crystal; space group; functional; remark; transverse speed of sound in a polycrystal [km/s]; elastic Debye temperature [K]
K2SeSO8; P1; MACE-MPA-0 (machine-learned potential); -; 1.743; 223.0
CoNi3Pd4; P3m1; r²SCAN; -; 2.438; 347.1
Al3Ni2SiTaTi; Pmm2; PBEsol; -; 2.894; 401.8
Ge3Mg5O12Zn; P1; rigid-ion Morse (force field); -; 2.837; 400.3
Ir8S7Te5; P1; PET-OMAD-S+D3(BJ) (machine-learned potential); -; 2.366; 301.4
AgBC4N4; P-43m; r²SCAN; doubtful: two programs disagree under PBEsol; 1.147; 146.4
BaCo4Rh4Sn8Sr3; I4mm; PET-OMat-S (machine-learned potential); -; 1.949; 232.5
NbPt2ScSn2; Pmn21; r²SCAN; -; 2.549; 308.1
AsCo2Cu2Lu2P3; C2; SevenNet-l3i5 (machine-learned potential); -; 2.107; 289.5
Sn3Ge3SeS3Te2; Cm; PET-OMat-S (machine-learned potential); -; 1.679; 186.5
AlInN2; Cmmm; PBEsol; -; 3.509; 492.7
HfN4Se2Ti3; Cm; PET-OMat-S (machine-learned potential); -; 3.433; 476.2